bare Rh(111) slab, surface Rh atom (bonded to 2 H and 9 Rh; 0.2 Å above the adsorbate-free surface's top heavy atom) beside intact adsorbed H2, surface concentration Γ = 1.01 nm⁻² / r2SCAN ΔSCF on r2SCAN+rVV10 geometries (remark: partly dissociated, with a bond stretched by over 18%; at best metastable, as a reacted form is lower) / binding energy of the Rh 3d5/2 photoemission line (zero at the Fermi level, calibrated using one measured line): 307.41 eV / ΔEB(Rh 3d5/2) relative to the substrate line: 0.19 eV / ΔBE_initial(Rh 3d5/2) vs. substrate peak: -0.11 eV / final-state (screening) contribution to the Rh 3d5/2 binding energy shift from the substrate line: 0.30 eV